{"compound": "single Ru atom on suspended graphene with a hexavacancy (one C6 ring missing) whose 6 rim atoms are each saturated with one F", "method": "RPBE on r²SCAN+rVV10 geometries", "remark": "the same calculation in r2SCAN+rVV10 missed its lab check; the highest hop lies on one face, not in the crossing", "transition-state energy for penetration relative to the free atom [eV]": 0.12, "energy at the through-sheet saddle point with respect to an adatom on the defect-free sheet [eV]": 1.04}
{"compound": "one Ti atom on free-standing monolayer h-BN with a 21.8° tilt boundary of pentagons and heptagons, with N-N bonds", "method": "HSE06+rVV10 on r²SCAN+rVV10 geometries", "remark": "the same calculation in r2SCAN+rVV10 missed its lab check; a lower path may be missing; the highest hop lies on one face, not in the crossing", "transition-state energy for penetration relative to the free atom [eV]": -0.16, "energy at the through-sheet saddle point with respect to an adatom on the defect-free sheet [eV]": 0.54}
{"compound": "one Sb atom on a free-standing pristine PtSe2 monolayer with the octahedral 1T structure", "method": "r²SCAN+rVV10", "remark": "this method missed its lab check; may not be converged", "transition-state energy for penetration relative to the free atom [eV]": 1.17, "energy change on moving one Sb atom from the bulk to the transition state for crossing the sheet [eV]": 3.96}
{"compound": "one Nb atom on free-standing pristine monolayer 1H-WS2", "method": "rev-vdW-DF2 on r²SCAN+rVV10 geometries", "remark": "the same calculation in r2SCAN+rVV10 missed its lab check", "transition-state energy for penetration relative to the free atom [eV]": 0.37}
{"compound": "single W atom on freestanding InSe monolayer with one Se vacancy in the top Se layer", "method": "rev-vdW-DF2 on r²SCAN+rVV10 geometries", "remark": "the same calculation in r2SCAN+rVV10 missed its lab check; may not be converged; the highest hop lies on one face, not in the crossing", "transition-state energy for penetration relative to the free atom [eV]": -2.95, "energy at the through-sheet saddle point with respect to an adatom on the defect-free sheet [eV]": -1.38}
{"compound": "one Fe atom on a free-standing pristine PtSe2 monolayer with the octahedral 1T structure", "method": "RPBE on r²SCAN+rVV10 geometries", "remark": "the same calculation in r2SCAN+rVV10 missed its lab check; may not be converged", "transition-state energy for penetration relative to the free atom [eV]": -1.50}
{"compound": "Al single atom on freestanding 1H-MoS2 (monolayer) with a 21.8° tilt grain boundary of 5-7 dislocation cores and Mo-Mo bonds", "method": "r²SCAN+rVV10", "remark": "this method missed its lab check; the top is a crossing of two electronic states", "transition-state energy for penetration relative to the free atom [eV]": -3.52, "energy change on moving one Al atom from the bulk to the transition state for crossing the sheet [eV]": 0.22, "energy at the through-sheet saddle point with respect to an adatom on the defect-free sheet [eV]": -1.94}
{"compound": "single W atom on suspended single-layer 1T-TiS2 with one V_S in the top face", "method": "RPBE on r²SCAN+rVV10 geometries", "remark": "the same calculation in r2SCAN+rVV10 missed its lab check; a lower path may be missing; the highest hop lies on one face, not in the crossing", "transition-state energy for penetration relative to the free atom [eV]": -3.55, "energy at the through-sheet saddle point with respect to an adatom on the defect-free sheet [eV]": 1.51}
{"compound": "one Ni atom on a free-standing pristine PtS2 monolayer with the octahedral 1T structure", "method": "HSE06+rVV10 on r²SCAN+rVV10 geometries", "remark": "the same calculation in r2SCAN+rVV10 missed its lab check; may not be converged", "transition-state energy for penetration relative to the free atom [eV]": 0.07}
{"compound": "Ta single atom on a free-standing 1H-MoSe2 monolayer with a single O-for-Se substitution in the top Se layer", "method": "rev-vdW-DF2 on r²SCAN+rVV10 geometries", "remark": "the same calculation in r2SCAN+rVV10 missed its lab check; the atom pulls one of the sheet's from its place", "transition-state energy for penetration relative to the free atom [eV]": -3.59, "energy at the through-sheet saddle point with respect to an adatom on the defect-free sheet [eV]": -1.26}
{"compound": "one In atom on free-standing monolayer 1T-TiS2 with two S vacancies, one in each face and as close as they can be", "method": "RPBE on r²SCAN+rVV10 geometries", "remark": "the same calculation in r2SCAN+rVV10 missed its lab check; includes a lasting relaxation of the sheet; the empty opening is metastable", "transition-state energy for penetration relative to the free atom [eV]": -0.53, "energy at the through-sheet saddle point with respect to an adatom on the defect-free sheet [eV]": 1.85}
{"compound": "one Hf atom on free-standing monolayer 1T-ZrS2 with one S vacancy in the upper face", "method": "r²SCAN+rVV10", "remark": "this method missed its lab check; may not be converged", "transition-state energy for penetration relative to the free atom [eV]": -3.83, "energy change on moving one Hf atom from the bulk to the transition state for crossing the sheet [eV]": 2.86, "energy at the through-sheet saddle point with respect to an adatom on the defect-free sheet [eV]": 1.69}
{"compound": "one Ti atom on suspended single-layer 1H-WSe2 with a pair of neighbouring V_Se in the upper face", "method": "RPBE on r²SCAN+rVV10 geometries", "remark": "the same calculation in r2SCAN+rVV10 missed its lab check; the top is a crossing of two electronic states", "transition-state energy for penetration relative to the free atom [eV]": -1.30, "energy at the through-sheet saddle point with respect to an adatom on the defect-free sheet [eV]": -0.12}
{"compound": "single Re adatom on freestanding graphene with a divacancy passivated by 4 H atoms, one per edge atom", "method": "HSE06+rVV10 on r²SCAN+rVV10 geometries", "remark": "the same calculation in r2SCAN+rVV10 missed its lab check; a second code binds it more weakly; the highest hop lies on one face, not in the crossing", "transition-state energy for penetration relative to the free atom [eV]": -0.31}
{"compound": "single Zn atom on suspended single-layer 1T-SnS2 with one V_S in the top face", "method": "rev-vdW-DF2 on r²SCAN+rVV10 geometries", "remark": "the same calculation in r2SCAN+rVV10 missed its lab check; may not be converged", "transition-state energy for penetration relative to the free atom [eV]": 0.11, "energy at the through-sheet saddle point with respect to an adatom on the defect-free sheet [eV]": 0.98}
{"compound": "single Hf atom on suspended single-layer 1T-PtSe2 with one V_Se in the top face", "method": "rev-vdW-DF2 on r²SCAN+rVV10 geometries", "remark": "the same calculation in r2SCAN+rVV10 missed its lab check; may not be converged", "transition-state energy for penetration relative to the free atom [eV]": -4.23}